Computed values

Calculations on thermal ALD of Ni2Al3 on Al-terminated Ni2Al3(10-11) from Ni(Me-amd)2, then Al(N(CH3)2)3, then H2 (doses: 10 Pa for 2 s then 100 Pa for 10 s then 100 Pa for 10 s, with 5 s purges, Me-amd: N,N'-dimethylacetamidinate) with a mean-field microkinetic model on RPBE//rev-vdW-DF2 (worse than guessing on published processes) (remark: this model missed its lab check; growth from the precursor alone may be false; the precursor already loosens a ligand as it lands; the model has no sink for the precursor's carbon, so any that stays limits growth; saturation is unsure, as dense layers rebuild the surface; no growth of Ni2Al3, with solid AlN favoured; that may be false, as this functional puts deposition too far uphill) yield a net Al growth per cycle at 100 °C of 0.00 atoms/nm² and a net Ni growth per cycle at 100 °C of 0.0073 atoms/nm².
With a mean-field microkinetic model on rev-vdW-DF2 (worse than guessing on published processes), we obtain for thermal ALD of CuAl2 on Al/Cu-terminated θ-CuAl2(101) from Cu(P(CH3)3)(acac), then AlCl3, then H2 (doses: 10 Pa for 2 s then 100 Pa for 10 s then 100 Pa for 10 s, with 5 s purges, acac: acetylacetonate) (remark: this model missed its lab check; growth from the precursor alone may be false; the precursor already loosens a ligand as it lands; the model has no sink for the precursor's carbon, so any that stays limits growth; saturation is unsure, as dense layers rebuild the surface; no growth of CuAl2, with solid C favoured; that may be false, as this functional puts deposition too far uphill; not yet steady) a net Al growth per cycle at 300 °C of 0.00 atoms/nm² and a net Cu growth per cycle at 300 °C of 0.028 atoms/nm².
Calculations on thermal ALD of NiAl on Al/Ni-terminated NiAl(110) from Ni(EtCp)2, then Al(N(CH3)2)3, then H2 (doses: 10 Pa for 2 s then 100 Pa for 10 s then 100 Pa for 10 s, with 5 s purges) with a mean-field microkinetic model on RPBE//rev-vdW-DF2 (worse than guessing on published processes) (remark: this model missed its lab check; growth from the precursor alone may be false; the model has no sink for the precursor's carbon, so any that stays limits growth; no growth of NiAl, with solid C favoured; that may be false, as this functional puts deposition too far uphill) yield a net Al growth per cycle at 200 °C of 0.00 atoms/nm² and a net Ni growth per cycle at 200 °C of 0.00 atoms/nm².
With a mean-field microkinetic model on RPBE//rev-vdW-DF2 (worse than guessing on published processes), we obtain for thermal ALD of RuAl on Al/Ru-terminated RuAl(110) from Ru(EtCp)2, then Al(C2H5)3 (doses: 10 Pa for 2 s then 100 Pa for 10 s, with 5 s purges) (remark: this model missed its lab check; the model has no sink for the precursor's carbon, so any that stays limits growth; no growth of RuAl, with solid C favoured; that may be false, as this functional puts deposition too far uphill) a net Al growth per cycle at 200 °C of 0.00 atoms/nm² and a net Ru growth per cycle at 200 °C of 0.00 atoms/nm².
With a mean-field microkinetic model on r²SCAN+rVV10//rev-vdW-DF2 (worse than guessing on published processes), we obtain for thermal ALD of CuAl on Al/Cu-terminated η2-CuAl(001) (axes b < c < a) from Cu(acac)2, then Al(N(CH3)2)3, then H2 (doses: 10 Pa for 2 s then 100 Pa for 10 s then 100 Pa for 10 s, with 5 s purges, acac: acetylacetonate) (remark: this model missed its lab check; growth from the precursor alone may be false; the precursor already loosens a ligand as it lands; the model has no sink for the precursor's carbon, so any that stays limits growth; saturation is unsure, as dense layers rebuild the surface; no growth of CuAl, with solid Al2O3 favoured; that may be false, as this functional puts deposition too far uphill; the co-reactant alone keeps depositing its own metal; a gap in growth may be false, as a full layer can jam in the model) a net Al growth per cycle at 400 °C of 0.0075 atoms/nm² and a net Cu growth per cycle at 400 °C of 0.010 atoms/nm².